- magnesium metasilicate ilmenite, -1.5% (0001) biaxial strain: PBEsol E(ε) − E(0) 7.353 meV/atom, ⟨σ∥⟩ (tension positive) -8.630 GPa
- GeSi2 (No. 12), -3% axial strain in the [100] direction: Tersoff (force field) E(ε) − E(0) 8.259 meV/atom, uniaxial normal stress (compression negative) -4.142 GPa
- CCTO (calcium copper titanate), -0.75% (111) biaxial strain: PET-OMat-S (machine-learned potential) E(ε) − E(0) 1.268 meV/atom, ⟨σ∥⟩ (tension positive) -2.654 GPa
- AlAsO4 (aluminum arsenate) (No. 82), -0.8% (001) biaxial strain: PBE E(ε) − E(0) 0.224 meV/atom, ⟨σ∥⟩ (tension positive) -0.267 GPa
- CuAu-ordered GaAs0.5P0.5, -3% (001) biaxial strain: PET-OMat-S+D3(BJ) (machine-learned potential) E(ε) − E(0) 15.36 meV/atom, ⟨σ∥⟩ (tension positive) -3.993 GPa
- ordered AsSeBr0.25Cl0.25I0.5, two-dimensional structure, +0.75% uniaxial strain along the shortest lattice vector: PET-OMAD-S+D3(BJ) (machine-learned potential) E(ε) − E(0) 0.257 meV/atom, uniaxial stress (tension positive) 0.367 N/m
- zinc-blende GaN (F-43m), +1.2% biaxial strain in the (001) plane: PBEsol E(ε) − E(0) 2.498 meV/atom, ⟨σ∥⟩ (tension positive) 2.979 GPa
- Mn2HgCd (Fm-3m), +2.4% uniaxial strain along [111]: PET-OMat-S (machine-learned potential) E(ε) − E(0) 3.880 meV/atom, uniaxial normal stress (compression negative) 2.742 GPa
- WRe (Cmmm), +2% biaxial strain in the (100) plane: EAM (force field) E(ε) − E(0) 14.68 meV/atom, ⟨σ∥⟩ (tension positive) 7.934 GPa
- WMoO6 (P21), -2.25% uniaxial strain along [010]: PBEsol E(ε) − E(0) 1.352 meV/atom, uniaxial normal stress (compression negative) -2.023 GPa
- carobbiite (potassium fluoride), under uniaxial strain of +2% in the [001] direction, other dimensions fixed: PET-OMAD-S+D3(BJ) (machine-learned potential) E(ε) − E(0) 1.663 meV/atom, uniaxial normal stress (compression negative) 1.417 GPa
- CrNi3 (No. 166), -3.6% (0001) biaxial strain: MEAM (force field) E(ε) − E(0) 41.27 meV/atom, ⟨σ∥⟩ (tension positive) -18.34 GPa
- Hg2ZnTe3 (C2), -1% biaxial strain in the (100) plane: r²SCAN E(ε) − E(0) 0.564 meV/atom, ⟨σ∥⟩ (tension positive) -0.290 GPa
- HfGeTi2O8 (No. 3), -1.2% (001) biaxial strain: r²SCAN E(ε) − E(0) 3.521 meV/atom, ⟨σ∥⟩ (tension positive) -3.822 GPa
- rocksalt niobium carbide, -1.5% (111) biaxial strain: MACE-MPA-0 (machine-learned potential) E(ε) − E(0) 8.916 meV/atom, ⟨σ∥⟩ (tension positive) -8.460 GPa
- BN (Fmm2), -3.6% biaxial strain in the (010) plane: rev-vdW-DF2 E(ε) − E(0) 86.33 meV/atom, ⟨σ∥⟩ (tension positive) -46.51 GPa
- LaYAl2O6 (No. 155), +1.2% (0001) biaxial strain: PET-OMat-S (machine-learned potential) E(ε) − E(0) 4.162 meV/atom, ⟨σ∥⟩ (tension positive) 5.046 GPa
- Ba2SrTi3O9 (No. 8), +2.25% biaxial strain parallel to (001), zero out-of-plane strain: SevenNet-l3i5 (machine-learned potential) E(ε) − E(0) 7.141 meV/atom, ⟨σ∥⟩ (tension positive) 3.585 GPa
- Cu2GaAlO4 (P-3m1), -1.2% biaxial strain in the (0001) plane: SevenNet-l3i5 (machine-learned potential) E(ε) − E(0) 2.731 meV/atom, ⟨σ∥⟩ (tension positive) -3.451 GPa
- ordered Ge0.5Si0.5O2 (No. 14), under uniaxial strain of +1% in the [010] direction, other dimensions fixed: rigid-ion Morse (force field) E(ε) − E(0) 1.169 meV/atom, uniaxial normal stress (compression negative) 4.211 GPa
- GaAlO3 (No. 161), under uniaxial strain of -3% in the [0001] direction, other dimensions fixed: PBE E(ε) − E(0) 10.66 meV/atom
- YSc4N5 (R-3m), -4.5% biaxial strain in the (0001) plane: PET-OMAD-S (machine-learned potential) E(ε) − E(0) 72.49 meV/atom, ⟨σ∥⟩ (tension positive) -23.20 GPa
- B33 ZrNi (Cmcm), -2.4% biaxial strain in the (001) plane, other dimensions held: PET-OMAD-S (machine-learned potential) E(ε) − E(0) 16.67 meV/atom, ⟨σ∥⟩ (tension positive) -7.307 GPa
- MgBrI (No. 156), +1.6% axial strain in the [11-20] direction: PET-MAD-S 1.6+D3(BJ) (machine-learned potential) E(ε) − E(0) 1.096 meV/atom, uniaxial normal stress (compression negative) 0.752 GPa